[optB86b-vdW] Sb₂Te₃ [C2/m]: total magnetic moment per atom = 0.00 μ_B/atom
[Boltzmann equation in r2SCAN, with Te's mass set to 79] Cu₂BeSiTe₄ [I-42m], temperature: 300, mass of: Te, mass: 79.0: off-diagonal share of the phonon thermal conductivity at 300 K from r2SCAN Boltzmann transport with one atomic species assigned a different mass = 0.83 %, r2SCAN BTE 4ph share of heat-carrying phonon scattering at T = 300 K with mass substitution on one element = 11.4 %, Λ50 at 300 K (phonon BTE, r2SCAN, mass of one element changed) = 140.5 nm, BTE-calculated LTC along the a axis at 300 K using r2SCAN with one element assigned a different mass = 12.63 W/(m K), κL along b at 300 K (r2SCAN, phonon BTE, modified mass for one element) = 12.63 W/(m K), phonon thermal conductivity in the c direction at 300 K from the BTE with r2SCAN force constants and one element assigned a different mass = 9.05 W/(m K)
[HSE06] Tl₂GeSe₃ [P-1]: calculated band gap = 1.60 eV; vs experimental value: band gap 1.7 eV (triclinic)
[phonons alone in PBEsol, at 300 K, with spin-orbit coupling] SrAu₂Sb₂ [P2₁/m]: phonon contribution to the electrical resistivity at 300 K, including spin-orbit effects = 50.70 micro-ohm cm, electron mean free path λ at 300 K (with SOC) = 5.8 nm
[HSE06] NaBa₂ReO₆ [I4/m]: calculated band gap = 3.37 eV
[phonons at Γ and the response to a field (r2SCAN)] chalcopyrite ZnGeAs₂, temperature: 600, bands: hse06, carriers: electrons, doping: 19: low-frequency dielectric constant used as input to AMSET = 15.1, effective polar-mode energy Epo = 33 meV
[r2SCAN] (310) β-Ca surface (remark: perhaps lowered by a distortion): surface energy σ = 0.52 J/m2
[Boltzmann equation in r2SCAN, with S's mass set to 127.6] Cu₂Ga₂Te₃S [C2], temperature: 300, mass of: S, mass: 127.6: orientation-averaged phonon thermal conductivity at 300 K from the Boltzmann transport equation using r²SCAN and a modified mass for one element = 7.76 W/(m K), largest principal value of the r2SCAN BTE lattice thermal conductivity tensor at 300 K with the mass of one element artificially altered = 8.23 W/(m K), lattice thermal conductivity along the least conductive direction at 300 K (BTE, r2SCAN, one element's atomic mass modified) = 7.50 W/(m K), κL,max/κL,min at 300 K (r²SCAN, BTE, mass of one element modified) = 1.10, orientationally averaged lattice thermal conductivity κl at 300 K with monoisotopic elements and mass substitution on one species (Peierls–Boltzmann equation, r2SCAN) = 7.87 W/(m K), mean relative phonon linewidth at 300 K (BTE, r2SCAN, one element's mass changed) = 1.33 %
[r2SCAN+rVV10] CaGeSe₂ [Pm]: r2SCAN Boltzmann-transport lattice thermal conductivity κl along the best-conducting direction at 300 K = 5.63 W/(m K)
[r2SCAN+U] Li4V3OF11 [P1]: formation energy per atom = -3.12 eV per atom
[r2SCAN] Sr₂PdGa₃ [P6/mmm], spin-orbit: if heavy: 300 K resistivity of 8-nm-wide square nanowires from r2SCAN, corrected for spin-orbit interaction where applicable = 53.2 micro-ohm cm
[r2SCAN+U with independent particles and r2SCAN+U's gap, at long wavelengths] ferberite (FeWO₄): zero-frequency birefringence at the independent-particle level = 0.174, long-wavelength refractive index (IPA) = 2.37; vs experimental value: refractive index 2.4 (ferberite, at 671 nm)
[Boltzmann equation in r2SCAN] CuBe2GaS4 [I-42m]: fractional contribution of intermode tunnelling to κph at T = 300 K from the phonon Boltzmann equation in r2SCAN = 0.74 %, κL,max/κL,min (r2SCAN, 300 K) = 1.21, lattice thermal conductivity along the least conductive direction at 300 K (r2SCAN) = 17.55 W/(m K), mean fractional phonon linewidth ⟨Γ/ω⟩ at T = 300 K from r²SCAN = 0.8 %, r2SCAN BTE lattice thermal conductivity at 300 K, averaged over x, y and z = 20.05 W/(m K)
[PBEsol] Bi₆IrO₁₂ [R-3]: formation energy per atom = -1.16 eV per atom
[Boltzmann equation in r2SCAN+rVV10] GeSeS [I212121], temperature: 300: r2SCAN BTE lattice thermal conductivity at 300 K, averaged over x, y and z = 4.20 W/(m K), lowest directional κL at 300 K (r2SCAN, phonon BTE) = 3.43 W/(m K), lattice thermal conductivity anisotropy ratio κ_max/κ_min at 300 K (BTE, r2SCAN) = 1.61, mean relative phonon linewidth at 300 K (BTE, r2SCAN) = 0.86 %, fractional contribution of intermode tunnelling to κph at T = 300 K from the phonon Boltzmann equation in r2SCAN = 1.29 %
[r2SCAN+U] (100) BiMnAlO₅ surface [Pbam]: valence band maximum below the vacuum level = 5.51 eV
[r2SCAN] (10-2) TbSbO₄ surface [P-1]: surface energy σ = 1.40 J/m2
[r2SCAN] Li₂AgGa₂ [R-3m]: London magnetic penetration depth of the defect-free crystal (r2SCAN plus any SOC correction) = 35 nm, ξ0 (clean limit, r2SCAN + any SOC correction) = 2277 nm, λ⟨ω²⟩ (r2SCAN, with any SOC correction) = 165 meV², ω_log (r2SCAN, with any SOC correction) = 12.5 meV
[r2SCAN] La3IrSn [Pnma], (100) surface: WF = 2.40 eV
[HSE06] Ca₃UO₆ [R-3]: calculated direct band gap = 4.24 eV, theoretical density = 4.96 g/cm³, decomposition energy (negative if stable) = -48 meV/atom
[r2SCAN, with independent particles] L21 Co₂MnGa: imaginary part of the film's refractive index at 365 nm = 3.67, film n at 365 nm = 2.20
[derived from AMSET without the carriers' screening of phonons (r2SCAN's bands fitted to HSE06's, with spin-orbit coupling), and from the phonons' Boltzmann equation (r2SCAN+rVV10)] ordered ZnTe₀.₈S₀.₂ [Imm2]: figure of merit zT at 900 K and optimal hole doping, with κl scaled from its 300 K value = 0.284
[r2SCAN+rVV10] CaAu6Bi2 [P3m1]: total magnetic moment per atom = 0.00 μ_B/atom
[r2SCAN] BaCrTeO6 [C2]: total magnetic moment per atom = 0.00 μ_B/atom